Computed values

According to self-consistent phonons (a learned potential corrected by r2SCAN+U, on DFT's structure as the potential relaxed it when warm), KNbWO6 (P2) has a dynamical stabilization temperature from SCPH with an r2SCAN+U-corrected potential of 0.0 K, an anharmonicity measure σ without zero-point motion at 600 K from SCPH with an r2SCAN+U-corrected potential of 0.32, a lowest static phonon frequency among cell-doubling modes, from SCPH at 600 K using an r2SCAN+U-corrected interatomic potential of 52 1/cm, a lowest zone-center optical mode's static frequency at 600 K from SCPH with an MLIP corrected to r2SCAN+U of 70 1/cm, a static frequency of the softest zone-centre optic mode, when that mode is polar, from SCPH at 600 K using an r2SCAN+U-corrected interatomic potential of 70 1/cm and a minimum static SCPH frequency in the superlattice at 600 K with an r2SCAN+U-corrected potential of 52 1/cm.